Compound & Case & Functional & Remark & Dopant solution energy per Dy atom, bixbyite Dy$_{2}$O$_{3}$ consumed and monoclinic HfO$_{2}$ released [eV per Dy] & Doping-induced shift of the dopant-side vacuum level relative to the far-side vacuum level [eV] \\
\hline
freestanding ($\bar{1}$11)-oriented monoclinic Hf$_{0.5}$Zr$_{0.5}$O$_{2}$ (P21/c) thin film with a thickness of 6 cation layers & Hf and Zr in alternate planes, bare, doped with 2 Dy for Hf and 1 O vacancy per 44 Å² cell, dopants in the outermost cation layer & PBEsol on r²SCAN+rVV10 geometries & not checked against measurements & -0.328 & -1.04 \\